Simulation summary

GGA-PBEsol predicts that the polar Pca2₁ phase of ZrO$_2$ with 6.25 cat.% Si ((001) film, -2% epitaxial strain, one Zr$_{30}$Si$_2$O$_{64}$ SQS supercell) (remark: not checked against measurements) has a cell parameter a of 5.184 angstrom, a cell length b of 4.938 angstrom and a unit-cell parameter c of 5.101 angstrom. LDA gives polar o-HfO$_2$ with 3.12% of the cations replaced by Ca and 1.56% of the O sites left vacant as compensation ((111) film, +1% epitaxial strain, one Hf$_{31}$CaO$_{63}$ SQS supercell) (remark: not checked against measurements) a cell parameter a of 5.207 angstrom, a cell length b of 5.004 angstrom and a unit-cell parameter c of 5.031 angstrom.